Computed values

Formula, Symmetry, Case, Functional, Result
HfN, P63/mmc, "(10-10) surface, 10.9 Å film", PBE, density of states within about 0.2 eV of the Fermi energy 0.386 states/eV per atom
Ge1 Si5 Ta3, C2, -, PBEsol, formation energy -0.52 eV per atom